Computed values

1. interstitial H near the interface of Al2O3 on In0.5Ga0.5As(110), 6.0 Å into the amorphous Al2O3 from interface 2, the lower (110) face of In0.5Ga0.5As against Al2O3, bonded to 1 O at charge +1, bonded to 2 Al at charge -1: DFT-r2SCAN (remark: one site in one model; shallow levels aren't counted; includes a wider rearrangement of the stack; its depth differs with its charge) charge state stable throughout the band gap of In0.5Ga0.5As -1 e
2. amorphous ternary oxide containing gallium and zinc in a mole ratio of 1 to 1, O atom (neighbours Ga at 1.88 Å (which has 4 O), Zn at 1.91 Å (4 O), Zn at 1.94 Å (4 O), Zn at 2.35 Å (4 O); 2.41 Å from the defect) at interstitial H (charge -1; as H on metal; nearest metals Zn at 1.7 Å, Ga at 1.8 Å, Zn at 2.6 Å, Ga at 2.7 Å and Zn at 2.7 Å): HSE06 ΔSCF on r2SCAN geometries (remark: not checked against measurements; a learned potential made the glass; usually not the lowest form at this charge; without the cell's charged background, about 0.2 eV higher per unit of positive charge) O 1s XPS binding energy shift vs. the mean over O atoms in the defect-free film -0.56 eV